Crystal	Space group	Case	Method	Remark	Result
SiO2 on Si(001) under 1.5% biaxial tension	-	Si atom (bonded to 2 O at 1.65 Å and 2 Si at 2.31 to 2.37 Å; 0.6 Å into the amorphous SiO2 from the interface) in a stack	PBEsol ΔSCF on HSE06 geometries	atoms' shifts narrowly missed their lab check; one small model of the interface; the frozen core made Si's shifts 12% too large in test molecules; includes this model's interface dipole	core-level shift (CLS) of Si 2p from its mean binding energy at interior sites of the silicon layer 1.57 eV; Si 2p binding-energy shift in the initial-state approximation, referenced to the mean line inside the silicon 0.80 eV; final-state contribution to the Si 2p core-level shift relative to the mean line inside the silicon 0.77 eV
diamond cubic Si	Fd-3m	Al on Si's site next to Ga on Si's site, charge 0, atom: Si with 3 Si at 2.34 to 2.37 Å and 1 Al at 2.40 Å, 2.4 Å from the defect	r2SCAN ΔSCF	such values missed their lab check; one k-point can split like atoms by about 0.3 eV; the frozen core may make Si's shifts 10 to 20% too large	Si 2p binding energy shift with respect to the pristine bulk -0.47 eV; initial-state Si 2p binding-energy shift with respect to the pristine crystal -0.43 eV; ΔEB(Si 2p) due to final-state effects (vs. the pristine host) -0.04 eV